Computed values

formula  symmetry  method  remark  result
monoclinic niobium tungsten sulfide Nb₃WS₈  No. 12  HSE06+D3(BJ)  without LO-TO splitting  maximum zone-center phonon frequency (no LO-TO splitting) 440 cm^-1
monoclinic intermetallic Ni₂AgAu  No. 10  DFT (r2SCAN)  -  atomic volume 14.2 A^3/atom